DFT results

An In atom (bonded to 6 O at 2.05 to 2.56 Å) in low-density non-crystalline InGaZnO4 (mass density 5.24 g/cm³) (sample 5, generated by quenching, no defect introduced) was studied in LAK on r2SCAN geometries (remark: such values missed their lab check, which had only other elements; a learned potential made the glass), where its ¹¹⁵In NQCC (C_Q) equals -250 MHz.